Simulation summary

Si(100)-(2×1) with OH-Si-Si-H dimers, all oriented the same way along the row, reaction O-H* + GaMe3 → O-GaMe2* + CH4 (first ligand exchange), A = 1.18 nm² per surface cell
functional: ωB97M-V//r2SCAN+rVV10
remark: not checked against measurements; includes a rearrangement after desorption
desorption energy of the gaseous product: -0.11 eV

α-cristobalite SiO2(101) terminated by 4.9 non-geminal single silanol groups per nm², reaction O-MoCl4* + HCOOH → O-MoCl3(O2CH)* + HCl (co-reactant's ligand exchange; following O-H* + MoCl5 → O-MoCl4* + HCl; the grafted Mo is bonded to one O of the surface), A = 1.63 nm² per surface cell
functional: r2SCAN+rVV10
remark: not checked against measurements; includes a rearrangement after desorption
desorption energy of the gaseous product: 0.07 eV